Simulation summary

Compound, Space group, Method, DOS near EF (about ±0.2 eV) [states/eV per atom], Average band velocity magnitude at EF [10⁵ m/s]
cubic NbWCr₂, Fm3̄m, LAK, 0.606, 5.004